BaGa4 (I4/mmm), (100) surface, 9.1 Å film
functional: PET-MAD-S 1.6 (machine-learned potential)
surface energy σ: 0.8 J m-2